Calculated properties

Task: estimate the PBE result for CdHg2Zn2Te5 (Imm2).
Answer: formation energy referenced to the Imm2 phases of Cd3Zn2Te5 and Hg3Zn2Te5 1.321 meV per atom